DFT results

2H-aluminium nitride, (Li(Al) + V(N)) complex, charge +2, spin 1/2, about Cs symmetry, nucleus: N with 3 Al at 1.82 to 1.85 Å and 1 Li at 1.86 Å, 3.31 Å from the atom with the most spin, mean of 2 alike
functional: r2SCAN on HSE06 geometries
remark: in a test radical the isotropic part was over 25% off the all-electron value
¹⁴N Fermi contact hyperfine constant: 5.64 MHz
dipolar hyperfine coupling T of ¹⁴N (A∥ = A_iso + 2T): 3.77 MHz